Simulation summary

Formula & Symmetry & Case & Functional & Remark & Formation energy [eV] \\
\hline
Mn6B2Si & Immm & neutral Si vacancy (12-fold site), 36-atom cell, from the pure elements & HSE06 & doubtful: it includes the strain energy of another functional's geometry & -17.46 \\